Simulation summary

According to HSE06, as a correction to r2SCAN+rVV10, the (100) surface of cubic Ba1 La2 O4 (space group #227) (remark: from the mean of two faces 0.5 eV apart) has an ionisation energy by HSE06 of 4.69 eV and an electron affinity by HSE06 at the most stable face of -0.18 eV.

At the r2SCAN level, tetragonal Ge1 S4 Zn2 (space group #82) shows a density of 3.81 g/cm³, an energy above competing phases of 19 meV/atom and a cohesive energy of 3.38 eV/atom.